According to DFT (r2SCAN), lutetium bismuth niobium oxide (LuBi<sub>15</sub>Nb<sub>16</sub>O<sub>64</sub>) (P1) has a mass density of 7.38 g/cm³, a formation energy with respect to competing phases of 14 meV/atom and a cohesive energy E<sub>c</sub> of 5.73 eV per atom. At the derived from HSE06, and from the study of self-trapping (r²SCAN, with the carrier's self-interaction removed), with any spin-orbit correction level, calcium zirconium titanium oxide (CaZrTi<sub>2</sub>O<sub>7</sub>) (P-1) shows a calculated E<sub>g</sub> (incl. any SOC shift) − small electron polaron level depth of 3.38 eV. At the the study of doping limits (r²SCAN, against HSE06's band edges) level, Cu2CdGeSeS3 (Cm) shows an upper limit of the Fermi level under n-type doping, measured down from the CBM of 0.47 eV and a VBM-referenced Fermi energy at the hole-doping limit of 0.24 eV. According to DFT (r2SCAN), a (110) slab of intermetallic ScCu<sub>4</sub>Ag (F-43m) has a surface energy σ of 1.7 J/m^2. According to DFT (r2SCAN), a (130) slab of potassium sodium indium antimonide (K<sub>2</sub>NaInSb<sub>2</sub>) (Cmce) has a surface energy σ of 0.3 J/m^2. At the RPBE against the same mixture relaxed again level, zinc molybdenum nitride (ZnMoN<sub>2</sub>) (P6<sub>3</sub>mc) (compare: mixture) shows an energy above the competing-phase mixture (RPBE) of 32 meV/atom. At the DFT (r2SCAN) level, spinel MgGa<sub>2</sub>O<sub>4</sub> shows an average volume per atom of 10 Å3/atom. At the DFT (r2SCAN) level, a neutral rhodium-site vacancy (VRh) in intermetallic Nb<sub>6</sub>FeRh (Pm-3) (Rh-rich) shows an E<sub>form</sub> of 4.9 eV.